{"formula": "orthorhombic GaNiLa₂Si₂", "sg": "Imm2, no. 44", "case": "compare: mixture", "xc": "LDA", "DFT-LDA atomic volume [Å^3/atom]": 20.29, "energy of formation ΔE_f (DFT-LDA) [eV per atom]": -0.759}